DFT results

* Sc2AlSi (Amm2): r2SCAN mean Bader charge (Sc) 1.45 e, mean Bader charge (Al) -0.41 e, mean Bader charge (Si) -2.50 e
* LuRhSn (P-62m): r2SCAN mean Bader charge (Lu) 1.63 e, mean Bader charge (Rh) -1.42 e, mean Bader charge (Sn) -0.21 e
* Ti10VBi5 (I422): r2SCAN mean Bader charge (Ti) 0.85 e, mean Bader charge (V) -0.65 e, mean Bader charge (Bi) -1.58 e
* Mo4Cr5 (I4/mmm): r2SCAN mean Bader charge (Mo) -0.21 e, mean Bader charge (Cr) 0.17 e
* KMoO2(AsO4) (Pnma): r2SCAN mean Bader charge (K) 0.89 e, mean Bader charge (Mo) 2.83 e, mean Bader charge (As) 2.85 e, mean Bader charge (O) -1.10 e
* NiRh3 (I4/mmm): r2SCAN mean Bader charge (Ni) 0.25 e, mean Bader charge (Rh) -0.08 e
* La2Au3Al (Pmm2): r2SCAN mean Bader charge (La) 1.60 e, mean Bader charge (Au) -1.40 e, mean Bader charge (Al) 0.99 e
* KLiZn2O3 (P42/mnm): r2SCAN mean Bader charge (K) 0.83 e, mean Bader charge (Li) 0.87 e, mean Bader charge (Zn) 1.22 e, mean Bader charge (O) -1.38 e